DFT results

r2SCAN and HSE06 predicts that Ba3Gd4O9 (R32) (remark: has imaginary modes) has an electronic part of the relative permittivity (εel) of 3.78, a RI of 1.94, a refractive index anisotropy (Δn) of 0.013, a reflectivity below the band gap of 0.103, an electronic polarizability volume of 32.5 Å³ per formula unit and a frequency of the highest polar LO mode of 644 1/cm.

r2SCAN+rVV10 and HSE06 gives C3H10Mn2N2Se2 (Cmc21, orthorhombic) an electronic part of the relative permittivity (εel) of 3.51, an ε_ionic of 1.25, a RI of 1.87, a refractive index anisotropy (Δn) of 0.152, a reflectivity below the band gap of 0.092 and an electronic polarizability volume of 23.7 Å³ per formula unit.

r2SCAN and r2SCAN+rVV10 gives BaAg2SnTe3S (P1, triclinic) an electronic part of the relative permittivity (εel) of 8.61, an ε_ionic of 5.91, a RI of 2.93, a refractive index anisotropy (Δn) of 0.337, a reflectivity below the band gap of 0.242 and an electronic polarizability volume of 42.9 Å³ per formula unit.

r2SCAN+U and HSE06 gives MnS3O9 (Cc, monoclinic) an electronic part of the relative permittivity (εel) of 2.43, an ε_ionic of 4.99, a RI of 1.56, a refractive index anisotropy (Δn) of 0.087, a reflectivity below the band gap of 0.048 and an electronic polarizability volume of 14.7 Å³ per formula unit.

r2SCAN+U+rVV10 and HSE06 gives C10H6CuN4NiS4 (P42/mmc, tetragonal) an electronic part of the relative permittivity (εel) of 3.63, an ε_ionic of 0.59, a RI of 1.91, a refractive index anisotropy (Δn) of 0.478, a reflectivity below the band gap of 0.097 and an electronic polarizability volume of 41.4 Å³ per formula unit.

r2SCAN+U and HSE06 gives VMo2S4 (C2/m, monoclinic) an electronic part of the relative permittivity (εel) of 11.1, an ε_ionic of 2.09, a RI of 3.32, a refractive index anisotropy (Δn) of 0.489, a reflectivity below the band gap of 0.289 and an electronic polarizability volume of 23.4 Å³ per formula unit.

DFT-HSE06 predicts that ScBr3 (R-3) has an electronic part of the relative permittivity (εel) of 3.70, a RI of 1.92, a refractive index anisotropy (Δn) of 0.139, a reflectivity below the band gap of 0.100 and an electronic polarizability volume of 13.5 Å³ per formula unit.

DFT-HSE06 predicts that Rb3VO(CO3)(O2)2 (Cm) has an electronic part of the relative permittivity (εel) of 2.48, a RI of 1.58, a refractive index anisotropy (Δn) of 0.017, a reflectivity below the band gap of 0.050 and an electronic polarizability volume of 17.0 Å³ per formula unit.

DFT-HSE06 gives Ba2Ga2O5 (Imma, orthorhombic) an electronic part of the relative permittivity (εel) of 3.94, a RI of 1.98, a refractive index anisotropy (Δn) of 0.033, a reflectivity below the band gap of 0.109 and an electronic polarizability volume of 15.3 Å³ per formula unit.

DFT-r2SCAN gives Ru2Ge3 (P-4c2) (remark: has imaginary modes) an electronic part of the relative permittivity (εel) of 23.1, a RI of 4.81, a refractive index anisotropy (Δn) of 0.264, a reflectivity below the band gap of 0.430, an electronic polarizability volume of 16.0 Å³ per formula unit and a frequency of the highest polar LO mode of 351 1/cm.

DFT-r2SCAN gives Cu3VSe4 (P-43m) an electronic part of the relative permittivity (εel) of 7.73, an ε_ionic of 0.41, a RI of 2.78, a refractive index anisotropy (Δn) of 0.000, a reflectivity below the band gap of 0.222 and an electronic polarizability volume of 28.7 Å³ per formula unit.

DFT-r2SCAN gives SnSbF5 (Cc, monoclinic) an electronic part of the relative permittivity (εel) of 3.05, an ε_ionic of 20.9, a RI of 1.75, a refractive index anisotropy (Δn) of 0.124, a reflectivity below the band gap of 0.074 and an electronic polarizability volume of 11.5 Å³ per formula unit.